Calculated properties

Calculations on the reaction O-[C3H9Si]* + ZrCl4 → O-ZrCl3* + [C3H9Si]Cl at a full inhibitor layer of (dimethylamino)trimethylsilane (bound by SiMe3(NMe2) + H* → SiC3H9* + C2H7N; 2.5 per nm²), less one molecule per cell, on amorphous HfO2 with 6.7 OH per nm² (1.19 nm² cell, gas at 10 Pa) with transition-state theory on rev-vdW-DF2//r²SCAN+rVV10 (remark: not checked against measurements; one patch of a glass that a learned potential made; with estimated vibrations) yield a base-10 logarithm of the per-site net rate in s⁻¹ at 150 °C, assuming no competing reactions of -11.7, a base-10 logarithm of the per-site net rate in s⁻¹ at 250 °C, assuming no competing reactions of -7.0 and a base-10 logarithm of the per-site net rate in s⁻¹ at 350 °C, assuming no competing reactions of -4.3. Calculations on the reaction [C5H8N]* + Ru(tmm)(CO)3 → [C5H8N]Ru(tmm)(CO)2* + CO (Ru(tmm)(CO)3 = tricarbonyl(trimethylenemethane)ruthenium) at a full inhibitor layer of pentanenitrile (bound by BuCN → C5H8N* + ½ H2; 2.8 per nm²), less one molecule per cell, on bare TiN(100) (1.78 nm² cell, gas at 10 Pa) with transition-state theory on optB88-vdW//r²SCAN+rVV10 (remark: not checked against measurements; a higher saddle may lie on the way; an unconfirmed saddle; with estimated vibrations) yield a base-10 logarithm of the per-site net rate in s⁻¹ at 150 °C, assuming no competing reactions of -12.5, a base-10 logarithm of the per-site net rate in s⁻¹ at 250 °C, assuming no competing reactions of -10.5 and a base-10 logarithm of the per-site net rate in s⁻¹ at 350 °C, assuming no competing reactions of -9.2. With transition-state theory on optB88-vdW//r²SCAN+rVV10, we obtain for the reaction O-H* + Si(OH)(OtBu)3 → O-Si(OH)(OtBu)2* + tBuOH (Si(OH)(OtBu)3 = tris(tert-butoxy)(hydroxy)silane) at a full inhibitor layer of (dimethylamino)trimethylsilane (bound by SiMe3(NMe2) + H* → SiC3H9* + C2H7N; 0.7 per nm²) on methylated a-SiO2 (SiOCH model) with 2.8 Si-CH3 and 1.4 OH per nm² (1.45 nm² periodic slab, gas held at 10 Pa) (remark: not checked against measurements; one patch of a glass that a learned potential made; the slab may have a lower form; with estimated vibrations) a base-10 logarithm of the per-site net rate in s⁻¹ at 150 °C, assuming no competing reactions of -13.6, a base-10 logarithm of the per-site net rate in s⁻¹ at 250 °C, assuming no competing reactions of -11.8 and a base-10 logarithm of the per-site net rate in s⁻¹ at 350 °C, assuming no competing reactions of -10.6.